Calculated properties

[r2SCAN meta-GGA] tetragonal NbWMo14 intermetallic [No. 123], H_i× center, 32-atom simulation cell: largest shift of a host atom = 0.076 Å
[r2SCAN meta-GGA] trigonal CsMnVCl6 (cesium manganese vanadium chloride) [No. 149], H_i× center, 27-atom simulation cell: largest shift of a host atom = 0.675 Å
[r2SCAN meta-GGA] rhombohedral Ca2LaFeO6 (calcium lanthanum iron oxide) [No. 148], H_i× center, 40-atom simulation cell (remark: not the ground state): largest shift of a host atom = 0.828 Å
[r2SCAN meta-GGA] rhombohedral Mg4Au2In intermetallic [No. 166], Mg_i× center, 28-atom simulation cell: largest shift of a host atom = 1.815 Å
[r2SCAN meta-GGA] rhombohedral CsInBr3 (cesium indium bromide) [No. 148], In_i× center, 30-atom simulation cell: largest shift of a host atom = 1.517 Å
[r2SCAN meta-GGA] hexagonal CuF3 (copper fluoride) [No. 182], O_i× center, 24-atom simulation cell: largest shift of a host atom = 1.051 Å
[GGA-PBEsol] hexagonal EuGaGe (europium gallium germanide) [No. 194], Eu_i× center, 36-atom simulation cell: largest shift of a host atom = 0.697 Å
[r2SCAN meta-GGA] tetragonal AuAl intermetallic [No. 129], C_i× center, 32-atom simulation cell: largest shift of a host atom = 0.964 Å
[r2SCAN meta-GGA] monoclinic ordered Ge0.125Si0.875 [No. 13], Ge_i× center, 32-atom simulation cell: largest shift of a host atom = 1.426 Å
[r2SCAN meta-GGA] monoclinic Rb2Zn3O4 (rubidium zinc oxide) [No. 15], Zn_i× center, 36-atom simulation cell: largest shift of a host atom = 1.855 Å
[r2SCAN meta-GGA] monoclinic Cd3Zn4S7 (cadmium zinc sulfide) [No. 8], S_i× center, 28-atom simulation cell: largest shift of a host atom = 0.836 Å
[r2SCAN meta-GGA] tetragonal AsLaNiRhSn [No. 129], B_i× center, 30-atom simulation cell: largest shift of a host atom = 0.501 Å
[r2SCAN meta-GGA] tetragonal BaPdRhGe2 (barium palladium rhodium germanide) [No. 119], H_i× center, 25-atom simulation cell: largest shift of a host atom = 0.123 Å
[r2SCAN meta-GGA] tetragonal SrCuGe (strontium copper germanide) [No. 129], Ge_i× center, 24-atom simulation cell: largest shift of a host atom = 1.248 Å
[r2SCAN meta-GGA] rhombohedral Al6As6GaP [No. 160], P_i× center, 42-atom simulation cell: largest shift of a host atom = 0.810 Å
[r2SCAN meta-GGA] monoclinic O5SbV [No. 15], Cu_i× center, 28-atom simulation cell: largest shift of a host atom = 0.325 Å
[r2SCAN meta-GGA] half-Heusler GeIrNb, Li_i× center, 24-atom simulation cell: largest shift of a host atom = 0.070 Å
[r2SCAN meta-GGA] rhombohedral COZr6 [No. 155], C_i× center, 32-atom simulation cell: largest shift of a host atom = 0.071 Å
[r2SCAN meta-GGA] monoclinic Ag2CdS2Se2Sn [No. 5], Sn_i× center, 32-atom simulation cell: largest shift of a host atom = 1.923 Å
[r2SCAN meta-GGA] orthorhombic TaNb2 intermetallic [No. 65], H_i× center, 24-atom simulation cell: largest shift of a host atom = 0.075 Å
[HSE06 hybrid DFT] tetragonal C4HgN4Rb2 [No. 141], O_i× center, 44-atom simulation cell: largest shift of a host atom = 0.178 Å
[r2SCAN meta-GGA] tetragonal BaMg2AgIn intermetallic [No. 107], O_i× center, 45-atom simulation cell: largest shift of a host atom = 0.145 Å
[HSE06 hybrid DFT] tetragonal Zr3PbO8 (zirconium lead oxide) [No. 121], Pb_i× center, 24-atom simulation cell: largest shift of a host atom = 1.911 Å
[r2SCAN meta-GGA] monoclinic Sr2CaAg2Al7 intermetallic [No. 12], Sr_i× center, 36-atom simulation cell: largest shift of a host atom = 1.383 Å